Simulation summary

| Formula | System | Functional | Remark | Result |
|---|---|---|---|---|
| α-Al$_2$O$_3$(0001) bearing 15.3 bridging OH per nm² (hydroxylated) | reaction O-H* + O-B(OH)2* → (O)2B(OH)* + H2O (condensation; following O-H* + BCl3 → O-BCl2* + HCl and then O-BCl2* + H2O → O-BCl(OH)* + HCl and then O-BCl(OH)* + H2O → O-B(OH)2* + HCl; the grafted B is bonded to one O of the surface), cell area 1.37 nm² | HSE06-D3(BJ)//r²SCAN+rVV10 | not checked against measurements; includes a rearrangement after desorption | desorption energy E$_{des}$ of the gaseous product -0.20 eV |
| amorphous Si$_2$N$_2$O with surface concentrations [NH$_2$] = 1.7 nm⁻², [OH] = 3.4 nm⁻² and [NH] = 3.4 nm⁻² | etch step (*O)SiF3 + HF(g) → *OH + SiF4(g) (HF breaking the last Si-O back bond, with a neighbouring group of the surface as the proton's relay; once the site has reacted with 2 HF; the site also has a dative bond to *NH2), Si centre, initial d(Si–F) = 1.64, 1.64, 1.67 Å, d(Si–N) = 1.74 Å, d(Si–O) = 1.77 Å, breaking the bond initially 1.77 Å long, 1.18 nm² cell | rev-vdW-DF2//r²SCAN+rVV10 | not checked against measurements; a better way to the gas may need less; its edge-sharing tetrahedra may be unusually reactive; one patch of a glass that a learned potential made; one site of one small amorphous model; other bonds change too; the reference surface relaxed to a lower form; the surface is metastable, as it has a lower form | desorption energy of the gas-phase product 0.21 eV |
| GaN(0001) with Cl:Ga(top) = 3:4 | ligand transfer Cl* + Hacac → acac* + HCl, which hands acac to a top Ga atom (originally bonded to 3 N and 2 Cl), 1.05 nm² supercell | RPBE//r²SCAN+rVV10 | not checked against measurements; includes a rearrangement after desorption; other bonds change too; the polar slab has an unscreened field | desorption energy (E$_{des}$) of the gas-phase product -1.11 eV |
| α-cristobalite SiO2(101) with 4.9 single silanols per nm² | reaction O-Ga(NMe2)2* + H → O-Ga(NMe2)(NMeCH2)* + H2 (hydrogen abstraction by a radical; following O-H* + Ga(NMe2)3 → O-Ga(NMe2)2* + HNMe2; the grafted Ga is bonded to one O and one OH of the surface), 1.63 nm² cell | RPBE//r²SCAN+rVV10 | not checked against measurements; includes a rearrangement after desorption | E$_{des}$ of the gaseous product -0.08 eV |
| amorphous Si$_3$N$_4$ slab bearing 4.3 NH$_2$ and 4.3 NH per square nanometer of surface | etch step (*N)SiF3 + HCl(g) → *NH + SiClF3(g) (HCl breaking the last Si-N back bond; once the site has reacted with 2 HF), scission of the 1.68 Å bond at the Si with starting bonds Si-F 1.57, 1.58, 1.59 Å and Si-N 1.68 Å, in-plane cell area 1.16 nm² | r²SCAN+rVV10 | not checked against measurements; a better way to the gas may need less; its edge-sharing tetrahedra may be unusually reactive; one patch of a glass that a learned potential made; one site of one small amorphous model; the reference surface relaxed to a lower form; the surface is metastable, as it has a lower form | desorption energy of the gas-phase product 0.23 eV |
| Si(100)-2×1 with the dangling bond of every dimer atom saturated by one H | etch step (*Si)2(*SiH)Si• + SF4(g) → (*Si)2(*SiH)SiF + SF3(g) (the dangling bond taking F from SF4), cell area 1.18 nm² | HSE06-D3(BJ)//r²SCAN+rVV10 | not checked against measurements; a structure isn't fully relaxed; its electronic state is in doubt | desorption energy of the gas-phase product 0.03 eV |
| Ge(100)-2×1 with the dangling bond of every dimer atom saturated by one Br | etch step (*Ge)GeBr3 → *GeBr + GeBr2(g) (GeBr2 leaving; once the site has reacted with 2 Br2), cell area 1.28 nm² | HSE06-D3(BJ)//r²SCAN+rVV10 | r2SCAN+rVV10 missed its lab check on desorption; includes the strain of a crowded layer; may include the relief of strain in an etched pit; other bonds change too | desorption energy of the gas-phase product 0.66 eV |
| (110)-oriented InP with a clean surface | etch step *PH2 + *PH → *P + PH3(g) (PH3 forming from PH2 and a neighbouring PH; once the site has reacted with 3 HBr), 1.47 nm² supercell | rev-vdW-DF2//r²SCAN+rVV10 | not checked against measurements; a better way to the gas may need less; other bonds change too; the reference surface relaxed to a lower form | desorption energy (E$_{des}$) of the gas-phase product 0.94 eV |